DFT results

r2SCAN run on NiRh18Zn10B8 in P4/mbm finished: magnetization M = 0.05 μB/atom
r2SCAN run on orthorhombic Ag6ZrSc in Pmm2, no. 25 finished: heat of formation = -0.12 eV per atom